a Σ11(113) grain boundary in Cu with C in hole 1, in a 2-fold cell by LDA (Quantum ESPRESSO, on a learned potential's structure, mesh ang: 48) => segregation energy per defect -0.922 eV, boundary energy -0.337 J/m²
elementary B diffusion step along Si⁰→Si²⁺→O at the rough interface of SiO2 with (001)-oriented silicon (entry 60, 2.47 Å Si–Si bond, 171° Si–O–Si angle) by HSE06 (VASP, on relaxed structures, arrangements: 3, test path: True) => energy change in the hop -1.24 eV, migration barrier 0.981 eV
tin dopant replacing silicon at site 4 of atomic plane 5 (coordinated by 4 Si) at the interface between silicon and amorphous Ti0.33Si0.67, sample 4 by r2SCAN (VASP, relaxed, force limit: 0.01, spin orbit: False) => segregation energy from the bulk -0.0601 eV, shift of the electron barrier -0.0171 eV, volume added by the dopant 6.54 Å³
oxygen on a monolayer of Al on Re(0001) at +6.5% strain by PET-MAD (a learned potential) => O adsorption energy at 1/4 ML -5.58 eV, O adsorption energy from 1/4 to 1/2 ML -5.42 eV, O adsorption energy from 1/2 to 1 ML -6.18 eV, upright O vibration at 1/4 ML 281 cm⁻¹
S for Si in plane 1 (site 6, with 3 Ti and 3 Si as neighbours) at a contact of amorphous Ti0.50(Si,Ge)0.50 on Si0.5Ge0.5, wide sample 2 by r2SCAN (VASP, relaxed) => segregation energy from the bulk -2.74 eV, shift of the electron barrier -0.0404 eV, volume added by the dopant 12.6 Å³
O2 on Zr(0001) with 3/8 ML of preadsorbed O away from the pair by BEEF-vdW (Quantum ESPRESSO) => O2 dissociation barrier 0.00 eV, O2 dissociative adsorption energy -11.0 eV
Se in a void of the film (site 2, with 3 Ti and 7 Si as neighbours) at a contact of amorphous Ti0.50Si0.50 on Si, wide sample 2 by r2SCAN (VASP, relaxed) => segregation energy from the bulk -2.18 eV, shift of the electron barrier -0.00475 eV, volume added by the dopant 27.9 Å³
Ga for Ge in plane 3 (site 5, with 2 Ge and 2 Si as neighbours) at a contact of amorphous Ti0.50(Si,Ge)0.50 on Si0.5Ge0.5, wide sample 7 by r²SCAN => volume added by the dopant -1.27 Å³, energy left once the dopant is taken out 0.00018 eV, volume change left once the dopant is taken out, in size 0.28 Å³
sample 2 of silicon contacted by amorphous Ti0.50Si0.50 with the Si atom at site 4 of plane 3 (adjacent to 1 Ti and 4 Si) replaced by In by r2SCAN (VASP, relaxed) => segregation energy from the bulk -1.06 eV, shift of the electron barrier 0.267 eV, volume added by the dopant 6.78 Å³
As-doped a-Ti0.50Si0.50/Si contact (sample 1, dopant on Si site 8 in the film, coordination 7 Ti + 1 Si) by a tunnelling model on HSE06 + SOC => log10 of the contact resistivity in Ω cm² -9.26
O2 on (110)-oriented niobium with an oxygen adlayer of 1/4 monolayer by PET-MAD (a learned potential) => O2 dissociation barrier 0.00 eV, O2 dissociative adsorption energy -11.4 eV
(001) Si/SiO2 interface (model B, strained by +2.0%) with palladium diffusing along Si³⁺-Si³⁺-O (entry #1, Si-Si = 2.26 Å, Si-O-Si = 123°) by PET-MAD (a learned potential) => energy change in the hop 1.46 eV, migration barrier 1.74 eV